{"compound": "amorphous Si3N4 with 4.3 NH2 and 4.3 NH per nm²", "system": "tricarbonyl(cycloheptatriene)molybdenum adsorbed on a full inhibitor layer of acetic acid (bound by AcOH + NH2* → C2H3O2* + NH3; 4.3 per nm²), 1.16 nm² cell, gas at 10 Pa", "method": "transition-state theory on optB88-vdW//r2SCAN+rVV10", "remark": "not checked against measurements; one patch of a glass that a learned potential made; the slab has a lower form; with estimated vibrations", "log10 of the equilibrium fractional coverage by the intact molecule, ignoring reactions (250 °C)": -4.6}
{"compound": "AlN(10-10) surface with each top-layer Al capped by one NH2 and each top-layer N by one H", "system": "band of the antisymmetric Al-N stretch of NH bonded to three Al (mixed with the skeletal bend at NH bonded to three Al; one mode per cell) at the reacting site after the step N-H* + HfCl4 → N-HfCl3* + HCl, cell area 0.9 nm²", "method": "rev-vdW-DF2", "remark": "not checked against measurements; the product may have lower forms; less sure, as it couples to atoms that were held", "infrared intensity (per cell, field normal to the surface) [km/mol]": 0.3}
{"compound": "zinc-blende InP", "space_group": "F-43m", "system": "As migration by the vacancy mechanism, path: the lowest for long-range travel, on P's site, paired with a vacancy of P, charge +1", "method": "HSE06", "migration barrier [eV]": 2.47}
{"compound": "silica (SiO2)", "space_group": "#152", "system": "low-quartz structure, compression ∥ [0001], zero lateral and shear stresses", "method": "r2SCAN", "true compressive stress (at 0.8% compressive strain) [GPa]": 0.86, "true compressive stress (at 2% compressive strain) [GPa]": 2.15, "true compressive stress (at 4% compressive strain) [GPa]": 4.41, "true compressive stress (at 6% compressive strain) [GPa]": 6.70, "true compressive stress (at 8% compressive strain) [GPa]": 8.97, "true compressive stress (at 10% compressive strain) [GPa]": 11.2}
{"compound": "gas-phase reaction SiBr2(CH3)2 → SiBr(CH2)(CH3) + HBr", "method": "transition-state theory on PBE0-D3(BJ) with Lindemann falloff", "remark": "the same calculation in ωB97M-V missed its lab check on main-group rates; the saddle lies below the separated products", "log10 of the rate constant in s⁻¹ (300 °C, in 100 Pa of N2)": -13.4}
{"compound": "otherwise H-terminated 4H-SiC(000-1) with bilayer steps", "system": "reaction C2H2(g) → C2H2* (addition to dangling bonds; one C atom bonds to the bare site) at a bare Si atom at a step's edge, H on an adjacent Si, 2.62 nm² surface cell", "method": "rev-vdW-DF2//r2SCAN+rVV10", "remark": "not checked against measurements", "adsorption energy before reaction (negative if bound) [eV]": -0.23, "reaction energy (from the separated reactants to the product) [eV]": -1.08}
{"compound": "hydroxylated MgO(111), with 13.1 bridging OH per nm²", "system": "surface Mg atom (bonded to 5 O, and to O of the adsorbate; 1.1 Å below the adsorbate-free surface's top heavy atom; one of 3 alike) beside the adsorbed product of the step OH* + MeSO3H → O3SMe* + H2O, coverage 1.09 per nm²", "method": "r2SCAN ΔSCF on r2SCAN+rVV10 geometries", "remark": "its lab check passed, but had no case like this; its calibration, in a metal, may not carry over; the product may have lower forms", "core-level Mg 2p3/2 binding energy (from the vacuum level of the adsorbate-free surface, calibrated to one measured line) [eV]": 51.80}
{"compound": "unsupported (011) nanosheet comprising 8 cationic layers of m-ZrO2 (P21/c)", "system": "HCl coverage of 3 per 38 Å² on each side", "method": "r2SCAN+rVV10", "remark": "not checked against measurements", "spacing between cation layers 1 and 2 (counted from the surface, mean of both faces) [Å]": 1.641, "spacing between cation layers 2 and 3 (counted from the surface, mean of both faces) [Å]": 2.091, "spacing between cation layers 3 and 4 (counted from the surface, mean of both faces) [Å]": 1.601, "spacing between cation layers 4 and 5 (counted from the surface, mean of both faces) [Å]": 2.135}
{"compound": "amorphous InGaZnO_x (In/Ga/Zn molar ratio 1/3/6)", "system": "10 non-hydroxyl O atoms (those within 4 Å of the defect) at interstitial H (charge +1; as a hydroxyl; nearest metals Zn at 2.2 Å, Zn at 2.4 Å, Zn at 2.4 Å, Ga at 2.6 Å and Zn at 2.8 Å)", "method": "r2SCAN", "remark": "not checked against measurements; a learned potential made the glass; includes a lasting rearrangement of the glass; without the cell's charged background, about 0.2 eV higher per unit of positive charge", "mean initial-state O 1s binding-energy shift (relative to the same atoms without the defect) [eV]": 0.07}
{"compound": "initially bare wurtzite ZnO(10-10) after substituting 2 Cl for each of 3.0 O per nm²", "system": "1.34 nm² surface cell", "method": "r2SCAN+rVV10", "remark": "a rebuilt layer, which a real surface needn't reach", "highest occupied level of the slab (relative to vacuum) [eV]": -6.38, "lowest unoccupied level of the slab (relative to vacuum) [eV]": -5.02}
{"compound": "molybdenum (Mo)", "space_group": "#229", "system": "V solute–vacancy exchange jump into a neighboring Mo site, hop length 2.73 Å, hop vector (0.5, 0.5, 0.5) in units of the lattice vectors a, b, c", "method": "RPBE + a wind-force scattering model", "remark": "the same calculation in r2SCAN missed its lab check; its sign is often wrong in transition metals", "electron-wind coefficient K, the wind's effective charge times the resistivity (negative if pushed along the electron flow) (current along the jump) [μΩ cm]": 82}
{"compound": "free pair of neutral lithium and yttrium atoms", "system": "lowest-energy state found, with respect to the isolated atoms", "method": "scalar-relativistic ωB97M-V", "remark": "not checked against measurements", "interaction energy (0.8 Å apart) [eV]": 73.01, "interaction energy (0.9 Å apart) [eV]": 48.94, "interaction energy (1 Å apart) [eV]": 32.90, "interaction energy (1.1 Å apart) [eV]": 22.08, "interaction energy (1.2 Å apart) [eV]": 14.85, "interaction energy (1.3 Å apart) [eV]": 10.06}